RPBE gives a supported Nb_6 cluster on bare RuAl(110) (adsorbed without reacting with the surface) (remark: the same calculation in r2SCAN+rVV10 missed its lab check) an energy of the non-flat (heaped or upright) geometry referenced to the flat-lying geometry of 0.73 eV.
rev-vdW-DF2 gives a 4-atom Mn cluster on bare MgO(100) (unreacted with the surface) (remark: the same calculation in r2SCAN+rVV10 missed its lab check) an energy of the non-flat (heaped or upright) geometry referenced to the flat-lying geometry of -0.34 eV.
rev-vdW-DF2 gives the Zn cluster of 3 atoms on β-Si3N4(10-10) carrying 4.5 NH2/nm² and 4.5 NH/nm² (adsorbed without reacting with the surface) (remark: the same calculation in r2SCAN+rVV10 missed its lab check; may include a change of the surface itself) an energy of the non-flat (heaped or upright) geometry referenced to the flat-lying geometry of 0.09 eV.
rev-vdW-DF2 predicts that a 6-atom Nb cluster on the bare, p(2×2)-reconstructed Ge(100) surface with buckled dimers (adsorbed without reacting with the surface) (remark: the same calculation in r2SCAN+rVV10 missed its lab check; an atom lies within the surface; may include a change of the surface itself; a larger cell may hold a lower, longer shape; rests on an intact structure that is metastable against reacting with the surface; the flat form isn't level) has an energy of the non-flat (heaped or upright) geometry referenced to the flat-lying geometry of -1.08 eV.
r²SCAN+rVV10 gives a supported Bi_4 cluster on bare GaAs(110) (adsorbed without reacting with the surface) (remark: this method missed its lab check) an energy of the non-flat (heaped or upright) geometry referenced to the flat-lying geometry of 0.76 eV.
rev-vdW-DF2 predicts that Zn6 adsorbed on single-layer 1T-PtSe2 (adsorbed without reacting with the surface) (remark: the same calculation in r2SCAN+rVV10 missed its lab check; a larger cell may hold a lower, longer shape; the flat form isn't level) has an energy of the non-flat (heaped or upright) geometry referenced to the flat-lying geometry of -0.01 eV.
r²SCAN+rVV10 predicts that a supported Pd_5 cluster on bare ZrN(100) (adsorbed without reacting with the surface) (remark: this method missed its lab check; the program warned about an electronic state) has an energy of the non-flat (heaped or upright) geometry referenced to the flat-lying geometry of -0.43 eV.
rev-vdW-DF2 predicts that Sn_6 cluster on an h-BN monolayer (adsorbed without reacting with the surface) (remark: the same calculation in r2SCAN+rVV10 missed its lab check) has an energy of the non-flat (heaped or upright) geometry referenced to the flat-lying geometry of -1.28 eV.
r²SCAN+rVV10 gives a 3-atom Sn cluster on Rh(111) (unreacted with the surface) (remark: this method missed its lab check; the program warned about an electronic state; the slab's magnetism may be an artefact) an energy of the non-flat (heaped or upright) geometry referenced to the flat-lying geometry of 2.44 eV.
DFT-PBEsol predicts that a 4-atom Sb cluster on bare InP(110) (unreacted with the surface) (remark: the same calculation in r2SCAN+rVV10 missed its lab check) has an energy of the non-flat (heaped or upright) geometry referenced to the flat-lying geometry of 0.36 eV.
r²SCAN+rVV10 predicts that a 4-atom Ru cluster on monolayer MoTe2 (unreacted with the surface) (remark: this method missed its lab check; rests on an intact structure that is metastable against reacting with the surface; the flat form isn't level) has an energy of the non-flat (heaped or upright) geometry referenced to the flat-lying geometry of -0.25 eV.
r²SCAN+rVV10 gives Pd_5 on TiN(111):O, with O in all sites of the next N layer (adsorbed without reacting with the surface) (remark: this method missed its lab check; an idealized termination) an energy of the non-flat (heaped or upright) geometry referenced to the flat-lying geometry of -1.22 eV.
r²SCAN+rVV10 predicts that Re_6 on single-layer MoSe2 (adsorbed without reacting with the surface) (remark: this method missed its lab check) has an energy of the non-flat (heaped or upright) geometry referenced to the flat-lying geometry of -3.22 eV.
RPBE gives 2-atom Zn cluster on the Ag(111) surface (adsorbed without reacting with the surface) (remark: the same calculation in r2SCAN+rVV10 missed its lab check) an energy of the non-flat (heaped or upright) geometry referenced to the flat-lying geometry of 0.22 eV.
RPBE predicts that a supported Sb_5 cluster on bare TiC(100) (adsorbed without reacting with the surface) (remark: the same calculation in r2SCAN+rVV10 missed its lab check) has an energy of the non-flat (heaped or upright) geometry referenced to the flat-lying geometry of 0.91 eV.
rev-vdW-DF2 gives an adsorbed tungsten cluster of 5 atoms on clean monoclinic ZrO2(-111) (adsorbed without reacting with the surface) (remark: the same calculation in r2SCAN+rVV10 missed its lab check; rests on an intact structure that is metastable against reacting with the surface) an energy of the non-flat (heaped or upright) geometry referenced to the flat-lying geometry of -1.16 eV.
r²SCAN+rVV10 predicts that a 4-atom Mn cluster on the bare, p(2×2)-reconstructed Si(100) surface with buckled dimers (adsorbed without reacting with the surface) (remark: this method missed its lab check; an atom lies within the surface; the heaped form may be barely stable, or a saddle; its magnetic state differs between methods; the flat form isn't level) has an energy of the non-flat (heaped or upright) geometry referenced to the flat-lying geometry of 0.60 eV.
rev-vdW-DF2 gives Sn cluster with 6 atoms on a free-standing MoS2 single layer containing V_S at one in 16 top S sites (adsorbed without reacting with the surface) (remark: the same calculation in r2SCAN+rVV10 missed its lab check; the flat form isn't level) an energy of the non-flat (heaped or upright) geometry referenced to the flat-lying geometry of -0.80 eV.
DFT-PBEsol gives Sb5 adsorbed on single-layer 1T-HfS2 (adsorbed without reacting with the surface) (remark: the same calculation in r2SCAN+rVV10 missed its lab check) an energy of the non-flat (heaped or upright) geometry referenced to the flat-lying geometry of -1.56 eV.
DFT-PBEsol gives a supported Au_5 cluster on bare RuO2(110) (adsorbed without reacting with the surface) (remark: the same calculation in r2SCAN+rVV10 missed its lab check; the slab's magnetism may be an artefact) an energy of the non-flat (heaped or upright) geometry referenced to the flat-lying geometry of -0.20 eV.
DFT-PBEsol predicts that W_6 cluster on the bare TiSi2(001) surface of the C54 phase (adsorbed without reacting with the surface) (remark: the same calculation in r2SCAN+rVV10 missed its lab check; rests on an intact structure that is metastable against reacting with the surface; the thin slab distorts; the surface is metastable, as it has a lower form) has an energy of the non-flat (heaped or upright) geometry referenced to the flat-lying geometry of -0.31 eV.
r²SCAN+rVV10 predicts that a cluster of 3 Mn atoms on pristine, unpassivated wurtzite ZnO(10-10) (adsorbed without reacting with the surface) (remark: this method missed its lab check; rests on an intact structure that is metastable against reacting with the surface) has an energy of the non-flat (heaped or upright) geometry referenced to the flat-lying geometry of 0.37 eV.
r²SCAN+rVV10 gives Bi_3/4H-SiC(0001) with each topmost Si atom capped by one H (adsorbed without reacting with the surface) (remark: this method missed its lab check) an energy of the non-flat (heaped or upright) geometry referenced to the flat-lying geometry of 0.10 eV.
r²SCAN+rVV10 predicts that a 4-atom Re cluster on bare CoSi2(111), ending in a Si-Co-Si trilayer (adsorbed without reacting with the surface) (remark: this method missed its lab check; a much lower form counts as reacted only by a slightly stretched bond; rests on an intact structure that is metastable against reacting with the surface; the program warned about an electronic state; the flat form isn't level) has an energy of the non-flat (heaped or upright) geometry referenced to the flat-lying geometry of -0.03 eV.
DFT-PBEsol predicts that Fe_5 on single-layer WS2 (adsorbed without reacting with the surface) (remark: the same calculation in r2SCAN+rVV10 missed its lab check; the flat form isn't level) has an energy of the non-flat (heaped or upright) geometry referenced to the flat-lying geometry of -0.79 eV.
DFT-PBEsol predicts that a 2-atom Zn cluster on bare β-Mo2N(001) (unreacted with the surface) (remark: the same calculation in r2SCAN+rVV10 missed its lab check) has an energy of the non-flat (heaped or upright) geometry referenced to the flat-lying geometry of 0.82 eV.
RPBE predicts that 6-atom Mn cluster on the Al(111) surface (adsorbed without reacting with the surface) (remark: the same calculation in r2SCAN+rVV10 missed its lab check; a larger cell may hold a lower, longer shape; rests on an intact structure that is metastable against reacting with the surface) has an energy of the non-flat (heaped or upright) geometry referenced to the flat-lying geometry of 0.25 eV.
RPBE predicts that a cluster of 5 Mg atoms on adsorbate-free tetragonal W2N(001) isostructural with β-Mo2N (adsorbed without reacting with the surface) (remark: the same calculation in r2SCAN+rVV10 missed its lab check; a larger cell may hold a lower, longer shape; the surface is metastable, as it has a lower form) has an energy of the non-flat (heaped or upright) geometry referenced to the flat-lying geometry of 0.94 eV.
r²SCAN+rVV10 predicts that Al2 adsorbed on single-layer 1T-SnS2 (adsorbed without reacting with the surface) (remark: this method missed its lab check; rests on an intact structure that is metastable against reacting with the surface) has an energy of the non-flat (heaped or upright) geometry referenced to the flat-lying geometry of 0.65 eV.
DFT-PBEsol gives a 5-atom Zn cluster on bare GaN(10-10) (unreacted with the surface) (remark: the same calculation in r2SCAN+rVV10 missed its lab check) an energy of the non-flat (heaped or upright) geometry referenced to the flat-lying geometry of 1.04 eV.